Computed values

trigonal Pb4Ge3Sn (space group #156); LDA; calculated bandgap 0.00 eV